Q: What does r²SCAN+rVV10 give for the band of the Si-O stretch of OH bonded to Hf and Si (mixed with the torsion of OH bonded to Si; 2 modes per cell) at the reacting site before the step Hf-O-H* + ZrCl4 → Hf-O-ZrCl3* + HCl (earlier: HfCl4 binds at O-H and loses Cl as HCl, then H2O replaces the grafted group's Cl with OH, releasing HCl (three times)) on low-cristobalite SiO2(101) (single-silanol coverage: 4.9 nm⁻²) (A_cell = 1.6 nm²)?
A: The mean length of the stretching bonds is 1.668 Å, the Cartesian force constant between the bond's two atoms (along the bond) is 19.9 eV/Å² and the share of the named motion in the band is 47 %.